Calculated properties

[PBEsol+DMFT] Ba3ScMn2O9 in P-3m1 (remark: doubtful: the run may have ended in a false, metastable or unconverged electronic or spin state): largest lasting moment of a d shell in the paramagnet = 2.289 μB, largest instantaneous moment of a d shell = 2.732 μB
[DFT (PBEsol)] Au5NiAs in P4/mmm: density of states within about 0.2 eV of the Fermi level = 0.578 states/eV per atom, elastic constant C11 = 166.7 GPa, elastic constant C12 = 129.2 GPa, elastic constant C13 = 126.3 GPa, elastic constant C33 = 157.5 GPa, elastic constant C44 = 31.82 GPa
[SCAN] wolframite-type MgWO4 in P2/c, -1.5% uniaxial strain along [010], other dimensions held: electron effective mass = 2.44 m_e
[DFT (PBEsol)] yttrium palladium germanide YPd5Ge2 in Immm: lattice constant a = 3.800 Å, lattice constant b = 7.167 Å, lattice constant c = 9.776 Å, density = 9.559 g/cm³, mean distance to the nearest neighbour = 2.496 Å
[PBEsol+SOC] TaMnSe5 in P21/m, spins alternating (010) planes: magnetic moment = 0.0 μB/atom
[DFT (r2SCAN)] intermetallic La2RhIn8 in P4/mmm: formation energy = -0.6 eV/atom
[optPBE-vdW] Zr5Se3S in Cm: density of states within about 0.2 eV of the Fermi level = 0.663 states/eV per atom
[DD-PBE0] Mg2LuSbO6 in R3: calculated smallest direct gap = 6.189 eV
[DFT (r2SCAN)] Au2SnBi in Cm: formation energy = -0.1 eV/atom
[DFT (r2SCAN)] Pd8SeS in P-4: lattice constant a = 5.216 Å, lattice constant c = 5.660 Å, density = 10.38 g/cm³, mean distance to the nearest neighbour = 2.410 Å, shortest distance from Se to its first shell of neighbours = 2.455 Å, longest distance from Se to its first shell of neighbours = 2.541 Å
[DFT (PBEsol)] vanadium telluride V2Te in C2/m: density of states within about 0.4 eV of the Fermi level = 0.764 states/eV per atom
[DFT (PBEsol)] Cs4Mg2Cd2Sb3As in Fmm2, at 2 GPa: volume = 32 Å³/atom